Simulation summary

Compound & Space group & System & Theory & Remark & Result \\
\hline
ZnAsF$_5$ & C2/c, No. 15 & - & r²SCAN & - & phonon cut-off frequency ν$_{max}$ 661 cm-1; highest long-wavelength LO phonon frequency ω$_{LO}$ 661 cm-1; average phonon frequency ⟨ω⟩ 259 cm-1; T$_D$ derived from the average phonon frequency 497 K; largest gap in the phonon spectrum 0 cm-1; zero-point energy correction 48.1 meV per atom \\
zinc-blende AgI & - & - & r2SCAN+rVV10 and r2SCAN & - & single-crystal elastic constant C11 35.0 GPa; single-crystal elastic constant C12 31.0 GPa; single-crystal elastic constant C44 6.4 GPa \\
ZrLi$_2$F$_6$ & C2/c, No. 15 & - & r²SCAN & - & electron polaron coupling constant α 16.8; mean energy of the longitudinal polar phonons 66 meV \\
C$_4$H$_6$CuO$_5$ & Pmn2$_1$, No. 31 & - & HSE06 & - & ion-clamped dielectric constant 2.68; refractive index 1.64; double refraction 0.089; reflectivity below the band gap 0.058; electronic polarisability 11.9 Å³ per formula unit \\
CrPd$_2$O$_6$ & P$\bar{1}$, No. 2 & at a temperature of 300 K & r2SCAN+rVV10 & - & median speed of heat-carrying phonons along the highest-κ direction 3.9 km s⁻¹; median relaxation time τ of the heat carriers in the direction of maximum thermal conductivity 8.4 ps \\
Cu$_2$SiTe$_3$ & Cc, No. 9 & - & r2SCAN+rVV10 & - & mean on-site interatomic force constant (IFC) for Cu 76 N/m; mean on-site interatomic force constant (IFC) for Si 161 N/m; mean on-site interatomic force constant (IFC) for Te 137 N/m \\
HfSrTeO$_6$ & P$\bar{3}$1c, No. 163 & hole carriers & r2SCAN + SOC & - & Seebeck coefficient (1e+18 cm⁻³ doping, 300 K) 714 μV K⁻¹; Seebeck coefficient (1e+19 cm⁻³ doping, 300 K) 516 μV K⁻¹; Seebeck coefficient (1e+20 cm⁻³ doping, 300 K) 320 μV K⁻¹; Seebeck coefficient (1e+21 cm⁻³ doping, 300 K) 137 μV K⁻¹ \\
RhCu$_3$F$_8$ & C222, No. 21 & - & r²SCAN & has imaginary modes; may be too low, without LO-TO splitting & phonon cut-off frequency ν$_{max}$ 551 cm-1 \\